Simulation summary

| Compound | Space group | Case | Method | Remark | Formation energy E_f [eV] |
|---|---|---|---|---|---|
| Y3NbFe8 intermetallic | #8 | Nb(Fe)^0 defect (site 1 of 4), 36-atom cell, from the pure elements | r2SCAN+rVV10 | doubtful: it includes the strain energy of another functional's geometry | 0.57 |
| Zr2GaSb3 | P-4m2 | neutral Sb vacancy (9-fold site), 24-atom cell, from the pure elements | DFT-LDA | doubtful: it includes the strain energy of another functional's geometry | 3.30 |
| Rh2InP (rhodium indium phosphide) | #59 | v(Rh)^0 defect, 32-atom cell, from the pure elements | HSE06 hybrid DFT | doubtful: it includes the strain energy of another functional's geometry | 2.23 |
| HfIr6Si4 (hafnium iridium silicide) | #187 | v(Si)^0 defect (6-fold site), 33-atom cell, from the pure elements | r2SCAN+SOC | doubtful: it includes the strain energy of another functional's geometry | 2.85 |